Computed values

Task: estimate the SCAN0 result for NiPtO<sub>4</sub> (nickel platinum oxide) (space group P-3m1).
Answer: calculated bandgap 2.22 eV

Task: estimate the r2SCAN result for Ba2YBiO2Te3 (space group Cm) (on the lattice of Ba2ScBiO2Te3).
Answer: mean nearest-neighbour (NN) spacing 2.529 Å and average Y-site bond length (first coordination sphere) 2.035 Å